Calculated properties

Si, gold substitutional next to a carbon substitutional, lowest-energy structure taken separately for each charge / DFT-HSE06 / ΔE_form at ε_vol = -1.5% (hydrostatic), q = +1, EF at VBM -205 meV / ΔE_form at ε_vol = +1.5% (hydrostatic), q = +1, EF at VBM 196 meV / change in defect formation energy at -2% biaxial strain in the (001) plane, most favorable orientation, charge state +1, Fermi level at the VBM -340 meV / change in defect formation energy at +2% biaxial strain in the (001) plane, most favorable orientation, charge state +1, Fermi level at the VBM 439 meV / change in defect formation energy at -1% strain under uniaxial stress along [110] for charge state +1, most favorable orientation, Fermi level at the VBM -85 meV / change in defect formation energy at +1% strain under uniaxial stress along [110] for charge state +1, most favorable orientation, Fermi level at the VBM 39 meV
Al(CH3)3Cl on θ-CuAl2(101), Al/Cu termination / RPBE//rev-vdW-DF2 (remark: the same calculation in rev-vdW-DF2 missed its lab check) / reaction energy to form it from solid aluminum and gaseous CH4, HCl and H2 0.99 eV
AlAs [F-43m], in hydrostatic tension / DFT-r2SCAN / stress under hydrostatic tension at 0.8% mean linear strain 1.73 GPa / stress under hydrostatic tension at 2% mean linear strain 3.98 GPa / stress under hydrostatic tension at 4% mean linear strain 6.95 GPa / stress under hydrostatic tension at 6% mean linear strain 9.11 GPa / stress under hydrostatic tension at 8% mean linear strain 10.7 GPa / stress under hydrostatic tension at 10% mean linear strain 11.6 GPa
reaction Ru(chd)(CO)3* → Ru(chd)(CO)2* + CO* on Al-terminated RuAl(100) precovered with 1.2 chd per nm², 1.61 nm² cell, chd: 1,3-cyclohexadiene / rev-vdW-DF2 (remark: this method missed its lab check on clean surfaces' barriers; the saddle has no imaginary mode on a rigid slab; DFT didn't follow the whole path; it binds differently on the clean surface) / difference in gas-referenced transition-state energy between the covered and clean surfaces (covered − clean) 0.49 eV
gas-phase ligand exchange between SiHCl3 and In(CH3)3 to form SiCl3CH3 and InH(CH3)2 / ωB97X-D3(BJ) / ΔS‡ (298 K, 1 bar, singlet path, vs. separated reactants) -190.5 J/(mol K) / change in zero-point energy on going from the free reactants to the singlet transition state 8.3 kJ/mol
monoclinic HfO2 (-111) surface after fluorination (18.3 × 10¹⁴ F atoms/cm²), surface O atom (bonded to 3 Hf; 4.7 Å below the adsorbate-free surface's top heavy atom; one of 2 alike) beside intact adsorbed AlCl3, surface concentration Γ = 0.76 nm⁻² / r2SCAN+rVV10 (remark: the surface is metastable, as it has a lower form; a bond of the surface opens) / O-Hf bond length (min) 2.06 Å / longest O-Hf bond distance 2.09 Å
first transition state in the aqueous cleavage of the Ge-O bond of Ge(OH)3-OGe(OH)3 (a cluster model of GeO2) by oxalic acid, 3 further explicit waters, etchant at 1 mol/L, associative path; at this point: Ge-O forms / B3LYP-D4/C-PCM / Ge–O_LG distance (LG: leaving group) 1.784 Å / imaginary-mode frequency νi (magnitude) 75 cm⁻¹ / internuclear distance of the nascent Ge–O bond 2.491 Å / angle of the bond being formed to the leaving-group bond 85 °
β-Ga2O3 [C2/m], carbon at the oxygen position next to a vacancy on the oxygen sublattice, first O site 3-coordinate by Ga, mean 1.91 Å, second O site 4-coordinate by Ga, mean 2.01 Å, spin-only moments 1 μB (charge +1) and 0 μB (charge 0), charge 0 in a higher-lying local minimum / HISS (remark: one charge is never the lowest (negative U); the host also self-traps holes; such barriers missed their lab check, and real ones can be far lower) / classical hole capture barrier at charge 0 from the configuration coordinate diagram 1.57 eV / hole capture barrier from Marcus theory (initial charge state 0) 2.23 eV